Calculated properties

| compound | space group | system | theory | remark | result |
|---|---|---|---|---|---|
| gaseous ZrF(NH2) | - | name: amidofluorozirconium | binary-encounter-Bethe (BEB) theory on Hartree-Fock orbitals with an ωB97M-V threshold | not checked against measurements; Hartree-Fock's electronic state may differ from DFT's; a ground state's spin is unsure | total electron-impact ionization cross section at 8 eV 0.418 Å²; total electron-impact ionization cross section at 10 eV 1.07 Å²; total electron-impact ionization cross section at 12 eV 1.76 Å²; total electron-impact ionization cross section at 15 eV 2.72 Å²; total electron-impact ionization cross section at 20 eV 4.29 Å²; total electron-impact ionization cross section at 30 eV 6.40 Å² |
| diamond-cubic Ge | Fd-3m, cubic | Al_i, net charge +1 e | PBEsol | from a small supercell, whose images affect the defect strongly; the host's gap nearly or wholly closes in this functional | stretching force constant between Al and Ge (the 4 nearest Ge) 3.7 eV/Å²; stretching force constant between Al and Ge (the 5th to 10th nearest Ge) 1.6 eV/Å² |
| amorphous In-Ga-Zn-O (In:Ga:Zn = 3:1:2) | - | O atom (bonded to 2 In and 2 Zn at 1.98 to 2.17 Å), quenched sample no. 3, free of defects | LAK on r2SCAN geometries | such values missed their lab check; a learned potential made the glass | quadrupole coupling C_Q of ¹⁷O -2.69 MHz |
| the 180° domain wall on (31-40) in wurtzite AlN | - | an IDB* with a kink every 3½ cells, whose step moves those kinks, at +2% biaxial strain across the polar axis | r2SCAN+rVV10 | not checked against measurements; small changes of the gap are unreliable | calculated band gap (of a single domain, on the supercell's k-mesh) 4.47 eV; calculated band gap (with the walls, on the supercell's k-mesh) 4.36 eV; valence band edge relative to a single domain's 0.08 eV; conduction band edge relative to a single domain's -0.03 eV |